## Zr4CuZn in I422, tetragonal
r2SCAN meta-GGA results
interband imaginary permittivity ε″ at 3 eV: 14
interband imaginary permittivity ε″ at 5 eV: 7.5

## MgB in R-3m, rhombohedral
r2SCAN meta-GGA results
mean atoms-in-molecules (AIM) basin volume for Mg: 11.6 Å^3
mean atoms-in-molecules (AIM) basin volume for B: 13.7 Å^3

## La2Ru3RhSi4 in P-4m2, tetragonal
r2SCAN meta-GGA results
La 5d partial density of states at the Fermi level per eV per La atom: 0.62
La 4f partial density of states at the Fermi level per eV per La atom: 0.067
Ru 4d partial density of states at the Fermi level per eV per Ru atom: 0.42
Rh 4d partial density of states at the Fermi level per eV per Rh atom: 0.24
Si 3p partial density of states at the Fermi level per eV per Si atom: 0.23

## PdSnTe in Pca2_1, orthorhombic, 119Sn Mössbauer spectrum
r2SCAN meta-GGA results
isomer shift (IS) at the Sn site relative to CaSnO3 or SnO2: 2.29 mm/s
Mössbauer quadrupole splitting of tin: -1.20 mm/s
EFG Vzz (Sn): 14.1 ×10²¹ V/m²
asymmetry parameter of the electric field gradient at Sn: 0.41

## Y2ZrInC in P4/mmm, tetragonal
r2SCAN meta-GGA results
ρλ figure of merit along the worst transport axis: 25.3 ×10⁻¹⁶ Ω m²

## Sr3ZnAl in Cmcm, orthorhombic
r2SCAN+rVV10 results
wavelength of the reflectance dip: 520 nm
R_min at the reflectivity dip: 49 %

## AgIn4SnSe8 in R3m
r2SCAN+rVV10 results
interband imaginary permittivity ε″ at 3 eV: 5.9
interband imaginary permittivity ε″ at 5 eV: 10

## ThPo2 in P-3m1, trigonal
r2SCAN + SOC results
spin splitting ΔEVB: 0.00 meV
valence-band linear Rashba/Dresselhaus spin-splitting coefficient: 0.00 eV Å
magnitude of the conduction-band spin splitting: 0.00 meV
spin-splitting parameter α of the conduction band: 0.00 eV Å

## CsAcSiSe4 in P2_1/m, monoclinic
r2SCAN+rVV10 results
formation energy: -1.56 eV per atom

## UNi2B2C in I4/mmm, tetragonal
r2SCAN meta-GGA results
EFG Vzz (Ni): 1.16 ×10²¹ V/m²
asymmetry parameter of the electric field gradient at Ni: 0.06
Ni NQCC (absolute value): 4.56 MHz
highest zero-field quadrupole resonance frequency of the Ni nuclei: 2.28 MHz
EFG Vzz (B): -0.90 ×10²¹ V/m²
asymmetry parameter of the electric field gradient at B: 0.08

## Tl3Ba2NpTe6 in C2/m
r2SCAN+rVV10 results
neptunium 5f occupation number per atom: 4.0
neptunium 5f band centre (filled states only, Fermi level at zero): -0.93 eV
tellurium 5s occupation number per atom: 1.7
tellurium 5s band centre (filled states only, Fermi level at zero): -9.98 eV
tellurium 5p occupation number per atom: 4.6
tellurium 5p band centre (filled states only, Fermi level at zero): -1.45 eV

## AgNbO(SeO3)2 in Cmcm, orthorhombic
r2SCAN+rVV10 results
compression modulus: 52 GPa

## Cs2AgYBr6 in Fm-3m, cubic
HSE06 hybrid DFT results
theoretical Eg: 4.67 eV

## La2Au4Sn3Ge in P-4m2, tetragonal
r2SCAN meta-GGA results
tin 5s occupation number per atom: 1.5
tin 5s band centre (filled states only, Fermi level at zero): -7.78 eV
tin 5p occupation number per atom: 2.9
tin 5p band centre (filled states only, Fermi level at zero): -3.29 eV
germanium 4s occupation number per atom: 1.6
germanium 4s band centre (filled states only, Fermi level at zero): -8.30 eV

## Ba4Sr15La in P4/mmm, tetragonal
r2SCAN meta-GGA results
average partial charge on barium by Bader partitioning: 0.39 e
average partial charge on strontium by Bader partitioning: 0.08 e
average partial charge on lanthanum by Bader partitioning: -2.74 e

## CdAl4As4S in R3m, rhombohedral
r2SCAN meta-GGA results
electron eff. mass (ab plane): 0.32 m0
c-axis electron effective mass: 0.50 m0